LDA gives tetragonal H₄KNaPd (space group #119) (remark: doubtful) a hole mass (harmonic mean over directions) of 2.972 m_e.